First-principles data

crystal	symmetry	case	theory	remark	result
SiCl2I adsorbed on Sc/Si-terminated ScSi(010) (axes c < a < b)	-	-	RPBE//rev-vdW-DF2	the same calculation in rev-vdW-DF2 missed its lab check	ΔE_form (ref. HCl(g), SiH4(g), HI(g), H2(g)) -3.73 eV
Si0.5Ge0.5(100) with Si–OH and Ge–H on every dimer, alternating between the two sides of the row	-	etch step (*Ge)2(*GeH)Si(OH) + HF(g) + HF(g) → (*Ge)2SiF(OH) + *GeH2 + HF(g) (HF breaking the Si-Ge dimer bond, with a second HF as the proton's relay), cleavage of the 2.46 Å bond of the Si initially coordinated by O at 1.66 Å and Ge at 2.39, 2.39 and 2.46 Å, cell area 1.22 nm²	RPBE//r²SCAN+rVV10	r2SCAN+rVV10 missed its lab check on barriers; a higher saddle may lie on the way; one random arrangement of the alloy	E_act (adsorbed reactants → TS) 1.42 eV; energy of the transition state with respect to the infinitely separated reactants 0.77 eV; reverse activation barrier with respect to the adsorbed final state 1.73 eV
Ga2O3 (amorphous)	-	O atom (bonded to 3 Ga; 3.88 Å from the defect) at an O vacancy (charge +2; the missing O was bonded to 3 Ga; nearest metals Ga at 2.4 Å, Ga at 2.7 Å, Ga at 2.8 Å, Ga at 3.0 Å and Ga at 3.0 Å)	HSE06 on r²SCAN geometries	such values missed their lab check; a learned potential made the glass	¹⁷O quadrupole coupling C_Q (eQV_zz/h) 4.68 MHz
β-Si3N4(10-10) with 4.5 NH2 and 4.5 NH per nm², after Cl-for-NH2 exchange at 0.8 per nm²	-	1.32 nm^2 surface supercell	r²SCAN+rVV10	from a provisional projection	Cl-Si ICOHP (avg.), added Cl attached to 1 Si -6.63 eV; ⟨ICOBI⟩(Cl–Si), added Cl, CN_Si = 1 0.75
gaseous GeMe3(Me-amd)	-	name: (N,N'-dimethylacetamidinato)trimethylgermane	G0W0@ωB97X-D3(BJ)//ωB97X-D3(BJ)	-	negative of the energy of occupied level 13 relative to vacuum, counted from the highest, degenerate levels grouped 15.6 eV; negative of the energy of occupied level 14 relative to vacuum, counted from the highest, degenerate levels grouped 16.0 eV; negative of the energy of occupied level 15 relative to vacuum, counted from the highest, degenerate levels grouped 16.3 eV; negative of the energy of occupied level 16 relative to vacuum, counted from the highest, degenerate levels grouped 17.8 eV
hydrogen transfer to the surface (Si3H8* → SiH3SiHSiH3* + H*) on tetragonal WSi2(112) with Si termination and an initial Si adatom density of 9.6 nm⁻²	-	cell cross-section 1.24 nm^2	r²SCAN+rVV10//rev-vdW-DF2	the same calculation in rev-vdW-DF2 missed its lab check on clean surfaces' barriers; it binds differently on the clean surface	ΔE_TS relative to the clean surface (gas-phase reference for both) -0.22 eV
the reaction RhCl3* → RhCl2* + Cl* on Rh(111) precovered with 23.8 B per nm²	-	1.01 nm² cell	rev-vdW-DF2	this method missed its lab check on clean surfaces' barriers; the layer has a lower arrangement that the search missed; the saddle has no imaginary mode on a rigid slab; the surface itself rearranges; counts from the reactant's rearranged layer; the saddle is mainly another motion than the bond's breaking	E_TS − E(gas-phase reactant) -5.66 eV
titanium monosilicide (TiSi)	Pnma, orthorhombic	point defect Au_Si, element-rich limits at μ_i = μ_i(pure element) or where a vacancy formation energy reaches zero, other compounds neglected	r2SCAN	not checked against measurements	solution energy of Au under Ti-rich conditions, relative to bulk Au -0.08 eV; solution energy of Au under Si-rich conditions, relative to bulk Au 1.53 eV